r²SCAN gives C substituting for N (next to 1 Al) in In3AlN3P [P3m1] (1 in 12) a substitutional energy of 2.3 eV.